At the r2SCAN level, a Ga atom (bonded to 4 O; 2.75 Å from the defect) at interstitial H (charge +1; as a hydroxyl; nearest metals Ga at 2.4 Å, Zn at 2.6 Å, Zn at 2.6 Å, Ga at 2.8 Å and Zn at 3.1 Å) in amorphous indium gallium zinc oxide with an atomic ratio of In:Ga:Zn = 1:3:6 (remark: not checked against measurements; a learned potential made the glass; without the cell's charged background, about 0.2 eV higher per unit of positive charge; with the core hole its sign may differ) shows a Ga 1s binding energy shift in the initial-state approximation, relative to the Ga mean in the pristine film of 0.27 eV and a defect-induced initial-state shift in the Ga 1s binding energy of the same atom of 0.08 eV.

According to r2SCAN, an O atom (neighbours Zn at 1.97 Å (which has 4 O), In at 2.09 Å (3 O), In at 2.31 Å (6 O), In at 2.40 Å (5 O); 3.37 Å from the defect) at an O vacancy with one H 2.7 Å away (charge 0; as H on metal; the missing O was bonded to 3 In; the metals nearest to the vacant site are In at 1.7 Å, Zn at 2.4 Å, In at 2.5 Å, Zn at 2.5 Å and Zn at 3.2 Å) in amorphous In-Zn-O with In:Zn = 2:1 (remark: a learned potential made the glass; the structure isn't a minimum in HSE06; it may ionize in a larger cell; this form is never the stable one in HSE06) has a s-orbital spin population in the atom's PAW sphere of 0.003 electrons and a p-projected spin density integrated over the atomic PAW sphere of 0.065 electrons.

According to DLPNO-CCSD(T)/CBS//B3LYP-D4 plus ωB97M-V/SMD solvation, F⁻-induced rupture of the Si–Si bond in the model silicon cluster SiH₂(OH)-SiH₃ in water with NH₄⁺ present (microsolvated by 3 additional H2O, c(preassociated etchant) = 1 mol/L, competing associative path, not the lowest path found) (remark: this method missed its lab check) has a ΔG‡(25 °C, largest rise from reactants or any earlier minimum) of 65.5 kJ/mol.

According to LDA, layered hexagonal AlN co-doped with 25 cat% Mg and 25 cat% Ge, held flat (fully relaxed Al₂₄Mg₁₂Ge₁₂N₄₈ supercell, one special quasi-random structure) (remark: not checked against measurements) has an energy relative to the wurtzite phase of 230.4 meV per formula unit.

At the r²SCAN+rVV10 level, tetragonal (P42/nmc) ZrO2 with Sc on 12.5% of the cation sites and compensating vacancies on 3.12% of the O sites (clamped to the polar phase's (001) plane at 0% biaxial strain, in its own lowest orientation, one quasi-random Zr28Sc4O62 cell) shows a crystallographic density of 5.756 g/cm3 and an effective frequency of the polar phonons of 233 1/cm.

According to r2SCAN, Pb substituting for Si in hafnon (hafnium(IV) silicate) (remark: this charge state isn't settled) has a shortest Pb–O separation, defect charge +3 of 1.93 Å, an off-center displacement of Pb (charge state +3) of 1.32 Å, a shortest Pb–O separation, defect charge +1 of 1.91 Å, an off-center displacement of Pb (charge state +1) of 0.69 Å, a shortest Pb–O separation, defect charge 0 of 1.93 Å and an off-center displacement of Pb (charge state 0) of 0.18 Å.

At the PBEsol level, polar orthorhombic (Pca21) ZrO2 ((011) film at +3% biaxial strain, uniform polarization reversal through the tetragonal structure) (remark: the same calculation in r2SCAN+rVV10 missed its lab check; the tetragonal structure is distorted; real films switch at far lower fields) shows an E_c,int from the path's maximum slope, forward direction of 9.1 MV/cm and an intrinsic coercive field from max. dE/dP along the path, backward switching of 9.1 MV/cm.

At the harmonic transition-state theory on rev-vdW-DF2 level, HCOOH(ads) → HCOO(ads) + H(ads) on Ru(101̄5) with 1.2 nm⁻² of preadsorbed 2,4-dimethylpentadienyl (1.69 nm² cell, dmpd: 2,4-dimethylpentadienyl) (remark: this method missed its lab check on clean surfaces' barriers; any barrier to entering the layer is left out) shows a log10 of the reactive sticking probability at 300 °C, assuming no blocking by the layer of 0.0.

At the harmonic transition-state theory on optB88-vdW//rev-vdW-DF2 level, CH₂C(CH₂)NCHC* → CH₂C(CH₂)N* + CHC* on Si-terminated NiSi₂(111) with 15.6 preadsorbed Si atoms/nm² (supercell area of 1.15 nm²) (remark: the same calculation in rev-vdW-DF2 missed its lab check on clean surfaces' barriers; the surface itself rearranges; the barrier may be too high, as the path starts above the reactants' lowest state) shows a log10(k_f/s⁻¹) at 200 °C of 1.1, a log10(k_f/s⁻¹) at 300 °C of 3.3 and a log10(k_f/s⁻¹) at 400 °C of 4.9.

At the detailed balance with unit sticking on optB88-vdW//rev-vdW-DF2 level, CH₃* on Al/Cu-terminated η2-CuAl(001), Miller indices in the b < c < a setting (remark: the same calculation in rev-vdW-DF2 missed its lab check on binding energies) shows a base-10 logarithm of the desorption rate constant in s⁻¹ at 200 °C of -9.7, a base-10 logarithm of the desorption rate constant in s⁻¹ at 300 °C of -5.3 and a base-10 logarithm of the desorption rate constant in s⁻¹ at 400 °C of -2.2.

At the PBEsol level, NiSi (nickel monosilicide) (Pnma) (MnP-type, axes b < a < c, loaded in hydrostatic tension) (remark: not well converged with the k-mesh, so an early peak may not be real; past the first instability in r2SCAN) shows a hydrostatic stress σ_h (tension positive) at 8% average linear strain of 24.4 GPa, a hydrostatic stress σ_h (tension positive) at 10% average linear strain of 26.2 GPa and a hydrostatic stress σ_h (tension positive) at 10.9% average linear strain of 25.4 GPa.

At the PBEsol level, randomly distributed Pd_Rh substitutional defects in Rh (elemental rhodium) (Fm3̄m) (25.0 defects per 100 lattice sites) shows a volumetric mass density of 12.6 g/cm3 and a volumetric strain with respect to the ideal crystal with an equal number of sites (error bar of at least 0.5 percentage points) of 2.0 %.

At the PBE0-D3(BJ)//ωB97X-D3(BJ) level, gaseous Zr(vinyl)(NMe2)3 (name: tris(dimethylamido)(vinyl)zirconium) (remark: not checked against measurements; the ion is at best metastable) shows an adiabatic electron affinity (AEA) of -0.01 eV and a vertical detachment energy (VDE) of the anion of 0.48 eV.

At the DD-RSH-CAM level, C substituting for Mg in Zn₃MgSe₄ (P4̄3m) (ordered phase of the alloy) shows a shortest C–Se separation, defect charge +2 of 2.02 Å, an off-center displacement of C (charge state +2) of 0.06 Å, a shortest C–Se separation, defect charge +1 of 1.94 Å, an off-center displacement of C (charge state +1) of 0.55 Å, a shortest C–Se separation, defect charge -1 of 1.72 Å and an off-center displacement of C (charge state -1) of 2.87 Å.

At the r²SCAN ΔSCF level, an In atom (with a share of the trapped electrons; neighbours O at 2.12, 2.16, 2.19, 2.34 and 2.38 Å; nearest metal In at 2.77 Å; 2.69 Å from the defect) at interstitial H (charge -1; as a hydroxyl; nearest metals Ga at 2.5 Å, In at 2.5 Å, In at 2.7 Å, In at 2.7 Å and In at 2.8 Å) in amorphous In-Ga-O with In:Ga = 1:1 (remark: not checked against measurements; a learned potential made the glass; it may ionize in a larger cell; metals trap two of the electrons, and in HSE06 such forms are almost never as stable as charge +1; includes a lasting rearrangement of the glass; without the cell's charged background, about 0.2 eV higher per unit of positive charge) shows a ΔE_B(In 3d) with respect to the pristine-film In average of -0.29 eV.

At the HSE06 level, As on Ga's site next to B on Ga's site in zinc-blende GaAs (F-43m) (in its lowest form at each charge) shows a ΔV_rel (q = +1, E_F = E_V) of -14.9 Å³, a trace of the relaxation volume tensor for q = +1, E_F at the CBM of 3.9 Å³, a lowest (most negative or least positive) strain derivative of the formation energy among defect orientations, (001) biaxial tension, charge state +1, Fermi level at the valence band maximum of 56 meV/%, a largest (most positive) strain derivative of the formation energy among defect orientations, (001) biaxial tension, charge state +1, Fermi level at the valence band maximum of 87 meV/%, a strain sensitivity of the defect formation energy under [110] uniaxial tensile stress, signed minimum over orientations (q = +1, Fermi level at VBM) of -6 meV/% and a maximum strain derivative of the defect formation energy over orientations, uniaxial tension along [110], charge state +1, Fermi level at the VBM of 60 meV/%.